DFT results

We ran rev-vdW-DF2 on CH2CHCHCH2O* on Ru(0001) and found that its shortest C-Ru distance (adsorbate C, surface Ru) is 2.17 angstrom, its shortest O-Ru distance (adsorbate O, surface Ru) is 2.12 angstrom, its r_max(C–C), adsorbate-internal bonds is 1.52 angstrom and its intramolecular C–O bond length of the adsorbed species is 1.44 angstrom.